Crystal  Space group  Case  Functional  Remark  E_f [eV per atom]  measured
α-quartz GeO2  P3221  -  SevenNet-l3i5+D3(BJ) (machine-learned potential)  -  -1.65  formation enthalpy = -132.6 kcal/mol (hexagonal)
ScGeBiTe4  No. 160  two-dimensional (2D) nanosheet, 1-layer  LDA  -  -0.48  -
CdSnO3  No. 12  -  PBE  doubtful: it includes the strain energy of another functional's geometry  -1.36  -
CoPI  No. 29  two-dimensional (2D) nanosheet, 1-layer  rev-vdW-DF2  doubtful: the cells may differ in a second way, such as a distortion that only some of them made, so their differences needn't come from the stated change  -0.18  -